r²SCAN+rVV10 run on PuBiRb2S4 (P2/m) finished: minimum Pu–S interatomic distance = 2.82 angstrom, minimum Bi–S interatomic distance = 2.85 angstrom, minimum Rb–S interatomic distance = 3.30 angstrom
r²SCAN+U run on Fe2Ca2O5 (Pnma) finished: modulus of rigidity (G) = 60.2 GPa, E-modulus = 158 GPa, Poisson ratio = 0.31, crystal density = 4.03 g/cc, inverse volume compressibility = 137 GPa, universal anisotropy index A^U = 0.06 [measured: density = 3.98 g/cm³]
r2SCAN run on LiGdC2N4 (P2_1/m) finished: N 2p electron count per atom (filled states) = 3.9, DOS-weighted average of E − E_VBM over occupied N 2p states = -3.22 eV
r2SCAN run on MnPr2BaS5 (I4/mcm) (remark: 4f levels left out; 4f moments left out) finished: hydrostatic pressure coefficient of the energy gap = -43.2 meV/GPa, theoretical bandgap volume deformation potential α_V = 2.67 eV, theoretical hydrostatic deformation potential of the lowest direct gap (dE/d ln V) = 1.81 eV, logarithmic volume derivative of the magnetic moment = 0.09, inverse volume compressibility = 61.9 GPa